Computed values

compound	space group	case	theory	D(E) averaged from about 0.2 eV below to about 0.2 eV above EF [states/eV per atom]
hexagonal nickel indium bismuth antimonide (Ni6In2BiSb)	P-6m2	-	DFT (LDA)	0.613
hexagonal zirconium oxide (Zr3O)	P6_322	+0.5% (0001) biaxial strain	optB86b-vdW	0.717
tetragonal calcium ruthenium iron phosphide (CaRuFeP2)	I-4m2	-	DFT (LDA)	0.357
monoclinic MoP2 (molybdenum diphosphide)	C2/m	-	optB88-vdW	0.247